Calculated properties

formula, space group, method, result
HfPd6Zn5, Cmmm, r2SCAN meta-GGA, average partial charge on hafnium by Bader partitioning 1.79 e; average partial charge on palladium by Bader partitioning -0.61 e; average partial charge on zinc by Bader partitioning 0.38 e
ordered Mg1.5Zn3.5Pd, R-3m, r2SCAN meta-GGA, average partial charge on magnesium by Bader partitioning 1.55 e; average partial charge on palladium by Bader partitioning -0.91 e; average partial charge on zinc by Bader partitioning -0.40 e
L21 ErCu2In, -, r2SCAN meta-GGA, average partial charge on erbium by Bader partitioning 1.48 e; average partial charge on copper by Bader partitioning -0.64 e; average partial charge on indium by Bader partitioning -0.21 e
Rb3HClF, P21/m, r2SCAN+rVV10, average partial charge on rubidium by Bader partitioning 0.84 e; average partial charge on hydrogen by Bader partitioning -0.78 e; average partial charge on chlorine by Bader partitioning -0.85 e; average partial charge on fluorine by Bader partitioning -0.88 e
Sr2Zn2Ga3, C2/m, r2SCAN meta-GGA, average partial charge on strontium by Bader partitioning 1.35 e; average partial charge on zinc by Bader partitioning -0.49 e; average partial charge on gallium by Bader partitioning -0.58 e
CaNb2O(P4O13)(P2O7), C2/m, r2SCAN meta-GGA, average partial charge on calcium by Bader partitioning 1.70 e; average partial charge on niobium by Bader partitioning 2.99 e; average partial charge on phosphorus by Bader partitioning 3.90 e; average partial charge on oxygen by Bader partitioning -1.48 e
C11H8Cl3HgN3O, P-1, r2SCAN+rVV10, average partial charge on mercury by Bader partitioning 0.93 e; average partial charge on carbon by Bader partitioning 0.39 e; average partial charge on oxygen by Bader partitioning -1.21 e; average partial charge on nitrogen by Bader partitioning -1.30 e; average partial charge on hydrogen by Bader partitioning 0.15 e; average partial charge on chlorine by Bader partitioning -0.42 e
HfCuGa, P63/mmc, r2SCAN meta-GGA, average partial charge on hafnium by Bader partitioning 1.48 e; average partial charge on copper by Bader partitioning -0.78 e; average partial charge on gallium by Bader partitioning -0.70 e
Ba4YbRu3O12, Cm, r2SCAN meta-GGA, average partial charge on barium by Bader partitioning 1.62 e; average partial charge on ytterbium by Bader partitioning 2.09 e; average partial charge on ruthenium by Bader partitioning 1.84 e; average partial charge on oxygen by Bader partitioning -1.18 e
FeAl2, Cmcm, r2SCAN meta-GGA, average partial charge on iron by Bader partitioning -2.09 e; average partial charge on aluminum by Bader partitioning 1.05 e
MgAg5, R32, r2SCAN meta-GGA, average partial charge on magnesium by Bader partitioning 1.56 e; average partial charge on silver by Bader partitioning -0.31 e
V6Cr5Ni, Immm, r2SCAN meta-GGA, average partial charge on vanadium by Bader partitioning 0.54 e; average partial charge on chromium by Bader partitioning -0.41 e; average partial charge on nickel by Bader partitioning -1.21 e
C18H18N2S2, Cc, r2SCAN+rVV10, average partial charge on carbon by Bader partitioning 0.04 e; average partial charge on hydrogen by Bader partitioning 0.10 e; average partial charge on nitrogen by Bader partitioning -1.31 e; average partial charge on sulfur by Bader partitioning 0.06 e
CeRu4P12, Im-3, r2SCAN meta-GGA, average partial charge on cerium by Bader partitioning 1.70 e; average partial charge on ruthenium by Bader partitioning 0.06 e; average partial charge on phosphorus by Bader partitioning -0.16 e
Sr2AuIn, P4/mmm, r2SCAN meta-GGA, average partial charge on strontium by Bader partitioning 1.31 e; average partial charge on gold by Bader partitioning -1.43 e; average partial charge on indium by Bader partitioning -1.20 e
IrCuGa3, C2/m, r2SCAN meta-GGA, average partial charge on iridium by Bader partitioning -1.20 e; average partial charge on copper by Bader partitioning -0.23 e; average partial charge on gallium by Bader partitioning 0.48 e
Ca3Rh4Sn2, C2/m, r2SCAN meta-GGA, average partial charge on calcium by Bader partitioning 1.38 e; average partial charge on rhodium by Bader partitioning -1.05 e; average partial charge on tin by Bader partitioning 0.03 e
UAsS, P4/nmm, r2SCAN meta-GGA, average partial charge on uranium by Bader partitioning 1.83 e; average partial charge on arsenic by Bader partitioning -0.58 e; average partial charge on sulfur by Bader partitioning -1.25 e
RbAlTi3O8, Cm, r2SCAN meta-GGA, average partial charge on rubidium by Bader partitioning 0.88 e; average partial charge on aluminum by Bader partitioning 2.59 e; average partial charge on titanium by Bader partitioning 2.35 e; average partial charge on oxygen by Bader partitioning -1.31 e
V2Rh3Pd, Cmmm, r2SCAN meta-GGA, average partial charge on vanadium by Bader partitioning 1.18 e; average partial charge on rhodium by Bader partitioning -0.64 e; average partial charge on palladium by Bader partitioning -0.44 e
SrFe2(SO3)4, P2/m, r2SCAN+U, average partial charge on strontium by Bader partitioning 1.72 e; average partial charge on iron by Bader partitioning 2.01 e; average partial charge on sulfur by Bader partitioning 2.64 e; average partial charge on oxygen by Bader partitioning -1.36 e
cubic perovskite BaNbO3, -, r2SCAN meta-GGA, average partial charge on barium by Bader partitioning 1.56 e; average partial charge on niobium by Bader partitioning 2.47 e; average partial charge on oxygen by Bader partitioning -1.34 e
CuV2O6, P-1, r2SCAN meta-GGA, average partial charge on copper by Bader partitioning 1.33 e; average partial charge on vanadium by Bader partitioning 2.31 e; average partial charge on oxygen by Bader partitioning -0.99 e
Ba2Ta2TeO10, Pbca, r2SCAN meta-GGA, average partial charge on barium by Bader partitioning 1.69 e; average partial charge on tantalum by Bader partitioning 2.95 e; average partial charge on tellurium by Bader partitioning 3.46 e; average partial charge on oxygen by Bader partitioning -1.27 e
MnCrO3, P-1, r2SCAN+U, average partial charge on manganese by Bader partitioning 1.82 e; average partial charge on chromium by Bader partitioning 1.88 e; average partial charge on oxygen by Bader partitioning -1.23 e
SrLaGa4, P6/mmm, r2SCAN meta-GGA, average partial charge on strontium by Bader partitioning 1.39 e; average partial charge on lanthanum by Bader partitioning 1.48 e; average partial charge on gallium by Bader partitioning -0.72 e
Sr2PdCu4Ge3, P-4m2, r2SCAN meta-GGA, average partial charge on strontium by Bader partitioning 1.38 e; average partial charge on palladium by Bader partitioning -0.56 e; average partial charge on copper by Bader partitioning -0.19 e; average partial charge on germanium by Bader partitioning -0.48 e
C14 Laves phase ScTc2, -, r2SCAN meta-GGA, average partial charge on scandium by Bader partitioning 1.56 e; average partial charge on technetium by Bader partitioning -0.78 e
Mg30NiMnO32, P4/mmm, r2SCAN+U, average partial charge on magnesium by Bader partitioning 1.74 e; average partial charge on nickel by Bader partitioning 1.24 e; average partial charge on manganese by Bader partitioning 1.47 e; average partial charge on oxygen by Bader partitioning -1.72 e
CaLa2Sn5, Cmcm, r2SCAN meta-GGA, average partial charge on calcium by Bader partitioning 1.34 e; average partial charge on lanthanum by Bader partitioning 1.34 e; average partial charge on tin by Bader partitioning -0.80 e
Cs2Rb3NaCl6, C2/m, r2SCAN+rVV10, average partial charge on cesium by Bader partitioning 0.84 e; average partial charge on rubidium by Bader partitioning 0.85 e; average partial charge on sodium by Bader partitioning 0.90 e; average partial charge on chlorine by Bader partitioning -0.86 e
Ba6Ru3O12Cl2, P-3m1, r2SCAN meta-GGA, average partial charge on barium by Bader partitioning 1.62 e; average partial charge on ruthenium by Bader partitioning 1.92 e; average partial charge on oxygen by Bader partitioning -1.15 e; average partial charge on chlorine by Bader partitioning -0.85 e